Simulation summary

With r2SCAN, against HSE06's band edges, we obtain for P on Ge's site in diamond-cubic Ge (Fd-3m) an ionisation energy ΔED of the phosphorus donor of 0.02 eV and a deepest defect level measured from the nearest band edge of 0.02 eV.